Q: What does DFT (r2SCAN) give for Ba<sub>4</sub>GeSb (space group Pnma)?
A: The states at the Fermi level is 0.13 per eV per atom.